{"compound": "FeSnPb2O6", "space_group": "R3, rhombohedral", "method": "rVV10", "DOS within ~0.4 eV of EF [states/eV per atom]": 0.360, "spin polarization near the Fermi level [%]": -96.91, "largest atomic spin magnetic moment [Bohr magnetons]": 1.618}
{"compound": "WTe3Se8", "space_group": "R-3m, rhombohedral", "method": "rMS-RPBEl", "remark": "doubtful: the average over energy may be far from the value at the Fermi level itself, and can even change the other way", "DOS within ~0.4 eV of EF [states/eV per atom]": 0.359}
{"compound": "LaCuN3", "space_group": "R-3m, rhombohedral", "system": "in the LaCuO3 lattice", "method": "v2-sregTM", "DOS within ~0.4 eV of EF [states/eV per atom]": 0.694}
{"compound": "ordered In2.5Al0.5N2P", "space_group": "P3m1, trigonal", "system": "[11-20] axis strained uniaxially by +2%", "method": "r2SCAN", "DOS within ~0.4 eV of EF [states/eV per atom]": 0.076, "E_strain [meV atom⁻¹]": 2.064, "applied uniaxial stress (σ > 0 for tension) [GPa]": 2.018}
{"compound": "ScBi3Ru2O9", "space_group": "C2/m, monoclinic", "method": "rMS-RPBEl", "DOS within ~0.4 eV of EF [states/eV per atom]": 0.313, "spin polarization near the Fermi level [%]": -57.18, "largest atomic spin magnetic moment [Bohr magnetons]": 0.848}
{"compound": "C4N5S3", "space_group": "P-1, triclinic", "system": "(100)-plane biaxial strain: +2%, cell clamped out of plane", "method": "r2SCAN+D3(BJ)", "DOS within ~0.4 eV of EF [states/eV per atom]": 0.185, "E_strain [meV atom⁻¹]": 1.343, "average in-plane normal stress (+ tensile, − compressive) [GPa]": 0.733}
{"compound": "ZrTaCoNi3", "space_group": "Cm, monoclinic", "system": "Cm chemical order, 42% hetero-pairs", "method": "PBEsol", "DOS within ~0.4 eV of EF [states/eV per atom]": 1.132, "configurational energy (R3m ordering taken as zero) [meV atom⁻¹]": -1.579}
{"compound": "La6GeTe3S2", "space_group": "C2/m", "system": "+2.4% uniaxial strain along [010], other dimensions held", "method": "r2SCAN", "DOS within ~0.4 eV of EF [states/eV per atom]": 0.476, "E_strain [meV atom⁻¹]": 5.734, "applied uniaxial stress (σ > 0 for tension) [GPa]": 2.400}
{"compound": "ordered Cu2Sn0.5Ge0.5Te3", "space_group": "Cm, monoclinic", "system": "[010] axis strained uniaxially by -0.5%", "method": "BEEF-vdW", "DOS within ~0.4 eV of EF [states/eV per atom]": 0.226}
{"compound": "Ti2Rh2Co2ZnAl", "space_group": "P-4m2", "system": "P-4m2 order with 100% unlike pairs", "method": "PBEsol", "DOS within ~0.4 eV of EF [states/eV per atom]": 0.608}
{"compound": "Hf3NbC2Si2", "space_group": "P-6m2", "method": "LDA", "DOS within ~0.4 eV of EF [states/eV per atom]": 0.393}
{"compound": "WTi3O8", "space_group": "Immm", "system": "+2.4% biaxial strain in the (001) plane", "method": "PBEsol", "remark": "doubtful: the average over energy may be far from the value at the Fermi level itself, and can even change the other way", "DOS within ~0.4 eV of EF [states/eV per atom]": 0.575}
{"compound": "VTe5", "space_group": "Cmcm, orthorhombic", "method": "PBEsol", "DOS within ~0.4 eV of EF [states/eV per atom]": 0.369, "spin polarization near the Fermi level [%]": 48.01, "largest atomic spin magnetic moment [Bohr magnetons]": 1.527}
{"compound": "Zr3W3C5", "space_group": "Cm, monoclinic", "system": "(001)-plane biaxial strain: -1%", "method": "PBEsol", "DOS within ~0.4 eV of EF [states/eV per atom]": 0.361, "E_strain [meV atom⁻¹]": 3.939, "average in-plane normal stress (+ tensile, − compressive) [GPa]": -4.808}
{"compound": "Mg6RhPt5", "space_group": "Cmmm, orthorhombic", "system": "uniaxial ε_[010] = -4.5%, ε⊥ = 0", "method": "PBEsol", "DOS within ~0.4 eV of EF [states/eV per atom]": 0.257, "E_strain [meV atom⁻¹]": 23.01, "applied uniaxial stress (σ > 0 for tension) [GPa]": -11.28}
{"compound": "C10H4Bi2S2", "space_group": "P21/c, monoclinic", "method": "r2SCAN+D3(BJ)", "DOS within ~0.4 eV of EF [states/eV per atom]": 0.093}
{"compound": "VNiSb", "space_group": "P63/mmc, hexagonal", "method": "r2SCAN", "DOS within ~0.4 eV of EF [states/eV per atom]": 0.757, "spin polarization near the Fermi level [%]": 6.29, "largest atomic spin magnetic moment [Bohr magnetons]": 1.629}
{"compound": "W3MoCu2Al10", "space_group": "P4/mmm", "system": "+0.5% biaxial strain in the (001) plane", "method": "TM", "remark": "doubtful: the average over energy may be far from the value at the Fermi level itself, and can even change the other way", "DOS within ~0.4 eV of EF [states/eV per atom]": 0.164}
{"compound": "V4GaS8", "space_group": "F-43m, cubic", "method": "WC", "DOS within ~0.4 eV of EF [states/eV per atom]": 0.661}
{"compound": "Sc3Ni2Cu", "space_group": "P-3m1, trigonal", "system": "(0001)-plane biaxial strain: -2.4%", "method": "r2SCAN", "DOS within ~0.4 eV of EF [states/eV per atom]": 0.644, "E_strain [meV atom⁻¹]": 11.20, "average in-plane normal stress (+ tensile, − compressive) [GPa]": -4.669}
{"compound": "CGe14Si", "space_group": "P3m1, trigonal", "method": "HSE06", "DOS within ~0.4 eV of EF [states/eV per atom]": 0.040}
{"compound": "Ti2Nb4Mo8AlAg", "space_group": "C2/m, monoclinic", "system": "[100] axis strained uniaxially by +1.6%", "method": "TM", "DOS within ~0.4 eV of EF [states/eV per atom]": 1.005}
{"compound": "Ni3AuSn2", "space_group": "P63/mmc, hexagonal", "system": "(0001)-plane biaxial strain: +1.5%", "method": "r2SCAN", "DOS within ~0.4 eV of EF [states/eV per atom]": 0.531, "E_strain [meV atom⁻¹]": 6.081, "average in-plane normal stress (+ tensile, − compressive) [GPa]": 3.905}
{"compound": "TaW3NiSi7", "space_group": "Pmm2", "method": "r2SCAN", "DOS within ~0.4 eV of EF [states/eV per atom]": 0.472}
{"compound": "Sc7Ni2Te2", "space_group": "Imm2, orthorhombic", "method": "HSE06", "DOS within ~0.4 eV of EF [states/eV per atom]": 0.588}
{"compound": "Pt2Ag5Au5", "space_group": "Pmmm, orthorhombic", "system": "[010] axis strained uniaxially by +2%", "method": "MS-B86bl", "DOS within ~0.4 eV of EF [states/eV per atom]": 0.387}
{"compound": "CaRuCuSi2", "space_group": "F222", "system": "I-4m2 order", "method": "r2SCAN+SOC", "DOS within ~0.4 eV of EF [states/eV per atom]": 0.512}
{"compound": "InCrO2", "space_group": "C2/m, monoclinic", "method": "r2SCAN", "DOS within ~0.4 eV of EF [states/eV per atom]": 0.052, "largest atomic spin magnetic moment [Bohr magnetons]": 2.808}
{"compound": "Ta3O8", "space_group": "Pmma", "system": "-0.75% uniaxial strain along [010]", "method": "HSE06", "DOS within ~0.4 eV of EF [states/eV per atom]": 0.307, "E_strain [meV atom⁻¹]": 1.307, "applied uniaxial stress (σ > 0 for tension) [GPa]": -4.348}
{"compound": "As8Te3", "space_group": "R-3m, rhombohedral", "system": "0.5 GPa", "method": "LDA", "remark": "doubtful: the k-mesh, or the interpolation on it, may be too coarse", "DOS within ~0.4 eV of EF [states/eV per atom]": 0.182}
{"compound": "Mn4SnSe8", "space_group": "R-3m, rhombohedral", "system": "magnetic moments reversed on every other (10-10) plane", "method": "PBEsol", "DOS within ~0.4 eV of EF [states/eV per atom]": 0.582, "spin polarization near the Fermi level [%]": 15.13, "largest atomic spin magnetic moment [Bohr magnetons]": 3.370, "total energy relative to the ferromagnetically initialized calculation [meV per Mn atom]": 23.18}
{"compound": "TiSn3S4Se4", "space_group": "Pm, monoclinic", "system": "[010] axis strained uniaxially by +3%", "method": "optB88-vdW", "DOS within ~0.4 eV of EF [states/eV per atom]": 0.292}